Simulation summary

- interstitial Nb in amorphous WN, geometry-optimized from the largest cavities, site average: PBEsol on r²SCAN geometries (remark: the same calculation in r2SCAN missed its lab check; a learned potential made the glass; single hops understate the barrier to diffusion) lowest barrier for a single hop 1.36 eV, transition-state solution energy for the easiest hop, relative to bulk niobium 0.03 eV
- an extra Al atom in amorphous Ir45Ta55, relaxed from the largest voids, mean over sites: DFT-r2SCAN (remark: this method missed its lab check; a learned potential made the glass; single hops understate the barrier to diffusion) lowest barrier for a single hop 1.50 eV
- interstitial Ge in amorphous TiN, geometry-optimized from the largest cavities, site average: PBEsol on r²SCAN geometries (remark: the same calculation in r2SCAN missed its lab check; a learned potential made the glass; other atoms move most in some hops; the glass settled further at some sites; single hops understate the barrier to diffusion) lowest barrier for a single hop 1.14 eV, transition-state solution energy for the easiest hop, relative to bulk germanium 1.97 eV
- an extra La atom in amorphous Ta4N5, relaxed from the largest voids, mean over sites: PBEsol on r²SCAN geometries (remark: the same calculation in r2SCAN missed its lab check; a learned potential made the glass; other atoms move most in some hops; the glass settled further at some sites; single hops understate the barrier to diffusion) lowest barrier for a single hop 2.18 eV, transition-state solution energy for the easiest hop, relative to bulk lanthanum 0.70 eV
- interstitial Ru in amorphous Ni₅₀Zr₅₀, geometry-optimized from the largest cavities, site average: RPBE on r²SCAN geometries (remark: the same calculation in r2SCAN missed its lab check; a learned potential made the glass; other atoms move most in some hops; some hops don't start from their lowest state; single hops understate the barrier to diffusion) lowest barrier for a single hop 0.77 eV
- interstitial Na in amorphous Ti₄₂Si₈N₅₀, geometry-optimized from the largest cavities, site average: DFT-r2SCAN (remark: this method missed its lab check; a learned potential made the glass; other atoms move most in some hops; single hops understate the barrier to diffusion) lowest barrier for a single hop 1.81 eV, transition-state solution energy for the easiest hop, relative to bulk sodium 1.53 eV
- interstitial W in amorphous Ti₃₈B₂₅N₃₇, geometry-optimized from the largest cavities, site average: PBEsol on r²SCAN geometries (remark: the same calculation in r2SCAN missed its lab check; a learned potential made the glass; the glass settled further at some sites; single hops understate the barrier to diffusion) lowest barrier for a single hop 2.51 eV, transition-state solution energy for the easiest hop, relative to bulk tungsten 2.82 eV
- interstitial Ti in amorphous MoN, geometry-optimized from the largest cavities, site average: PBEsol on r²SCAN geometries (remark: the same calculation in r2SCAN missed its lab check; a learned potential made the glass; single hops understate the barrier to diffusion) lowest barrier for a single hop 1.46 eV, transition-state solution energy for the easiest hop, relative to bulk titanium -1.02 eV
- interstitial Sn in amorphous TaN, geometry-optimized from the largest cavities, site average: PBEsol on r²SCAN geometries (remark: the same calculation in r2SCAN missed its lab check; a learned potential made the glass; the glass settled further at some sites; single hops understate the barrier to diffusion) lowest barrier for a single hop 2.51 eV, transition-state solution energy for the easiest hop, relative to bulk tin 4.18 eV
- interstitial K in amorphous WN, geometry-optimized from the largest cavities, site average: RPBE on r²SCAN geometries (remark: the same calculation in r2SCAN missed its lab check; a learned potential made the glass; a lower path may be missing; some hops end in hardly any well; other atoms move most in some hops; single hops understate the barrier to diffusion) lowest barrier for a single hop 3.02 eV, transition-state solution energy for the easiest hop, relative to bulk potassium 4.57 eV
- interstitial Ru in amorphous Ta₂N, geometry-optimized from the largest cavities, site average: RPBE on r²SCAN geometries (remark: the same calculation in r2SCAN missed its lab check; a learned potential made the glass; other atoms move most in some hops; the glass settled further at some sites; single hops understate the barrier to diffusion) lowest barrier for a single hop 1.44 eV, transition-state solution energy for the easiest hop, relative to bulk ruthenium 1.60 eV
- an extra In atom in amorphous TaN, relaxed from the largest voids, mean over sites: PBEsol on r²SCAN geometries (remark: the same calculation in r2SCAN missed its lab check; a learned potential made the glass; single hops understate the barrier to diffusion) lowest barrier for a single hop 3.64 eV, transition-state solution energy for the easiest hop, relative to bulk indium 5.14 eV
- interstitial Sn in amorphous Ta₂N, geometry-optimized from the largest cavities, site average: PBEsol on r²SCAN geometries (remark: the same calculation in r2SCAN missed its lab check; a learned potential made the glass; the glass settled further at some sites; single hops understate the barrier to diffusion) lowest barrier for a single hop 2.18 eV, transition-state solution energy for the easiest hop, relative to bulk tin 3.00 eV
- interstitial Ga in amorphous TaN, geometry-optimized from the largest cavities, site average: PBEsol on r²SCAN geometries (remark: the same calculation in r2SCAN missed its lab check; a learned potential made the glass; the glass settled further at some sites; single hops understate the barrier to diffusion) lowest barrier for a single hop 1.70 eV, transition-state solution energy for the easiest hop, relative to bulk gallium 2.67 eV
- interstitial La in amorphous TaN, geometry-optimized from the largest cavities, site average: RPBE on r²SCAN geometries (remark: the same calculation in r2SCAN missed its lab check; a learned potential made the glass; other atoms move most in some hops; some hops end in hardly any well; single hops understate the barrier to diffusion) lowest barrier for a single hop 2.21 eV, transition-state solution energy for the easiest hop, relative to bulk lanthanum 2.13 eV
- an extra Sn atom in amorphous Ta50N32O18, relaxed from the largest voids, mean over sites: RPBE on r²SCAN geometries (remark: the same calculation in r2SCAN missed its lab check; a learned potential made the glass; some hops end in hardly any well; single hops understate the barrier to diffusion) lowest barrier for a single hop 1.71 eV, transition-state solution energy for the easiest hop, relative to bulk tin 3.54 eV